crystal; space group; system; measured; method; remark; computed energy band gap [eV]
intermetallic W2RuNi; No. 123; -; -; DFT (PBEsol); -; 0.00
Al2B3N5; R3m; -2.25% biaxial strain in the (0001) plane, other dimensions held; -; DD-RSH-CAM; -; 4.64
HfTiSnPtSe8; P2/m; -; -; HSE06+D3(BJ); -; 0.00
ZrPt2S2Se4; C2/m; on the lattice of ZrSn2S2Se4; -; hybrid DFT (HSE06); -; 1.32
intermetallic Mg2ZnBi2; No. 156; -; -; hybrid DFT (HSE06); -; 0.00
intermetallic Au5Pt; No. 123; -; -; hybrid DFT (HSE06); -; 0.00
AgHS; No. 39; -; -; evGW0@PBEsol; -; 3.26
barium silver silicide BaAgSi; No. 194; on the lattice of BaCuSi; -; r²SCAN+SOC; -; 0.00
ordered Sn0.125Si0.875; No. 115; -0.5% biaxial strain in the (001) plane; -; DFT-LDA; -; 0.27
C40 tungsten disilicide; -; -1% uniaxial strain along [1-100]; WSi2 (hexagonal, P6222): band gap 0.4 eV (film, thermal gap from intrinsic region above 800 K, metastable phase, sheet resistivity vs temperature); optB88-vdW; doubtful: the gap is so narrow that the bands may be crossed or inverted; 0.02
GaAl5P3As3; No. 25; -; -; hybrid DFT (HSE06); -; 1.82
Th4N4BrCl3; I4mm; -; -; hybrid DFT (HSE06); -; 3.68